Computed values

We ran HSE06 hybrid DFT on RbBa3Te3Br [P4/mmm] and found that its theoretical band gap is 2.44 eV. When SrIrO4 [C2/c] is calculated with r2SCAN meta-GGA, the formation energy is -1.61 eV per atom. When In5Ga2Al5TeS17 [P1] is calculated with HSE06 hybrid DFT, the magnetic moment is 0.00 μB per atom. We ran r2SCAN+D4 on rhombohedral AuBi<sub>4</sub>Te<sub>2</sub> [R3m, rhombohedral] and found that its formation energy is -0.06 eV per atom.